| Compound | Space group | Method | Result |
|---|---|---|---|
| UGeSe | I4/mmm | r2SCAN | states at the Fermi level per eV per atom of its element (U 6d) 0.11; states at the Fermi level per eV per atom of its element (U 5f) 2.10; states at the Fermi level per eV per atom of its element (Ge 4s) 0.032; states at the Fermi level per eV per atom of its element (Ge 4p) 0.22; states at the Fermi level per eV per atom of its element (Se 4p) 0.12 |
| CoBaSi2 | Pmmn | r2SCAN | interband ε2 (3 eV) 8.4; interband ε2 (5 eV) 7.3 |
| Nb4SrO11 | P6322 | r2SCAN shifted to the HSE06 gap | onset of direct absorption at 1 per μm 4.34 eV; calculated onset above band gap 0.14 eV; onset of direct absorption at 10 per μm 4.58 eV; direct absorption at 589 nm 0.00 per μm; efficiency of an ideal solar cell 0.5 μm thick by direct absorption 0.0 % |
| InZn4Ag3Sr2 | P-4m2 | r2SCAN | quadrupole coupling size (In) 114 MHz; highest NQR line (In) 19.0 MHz |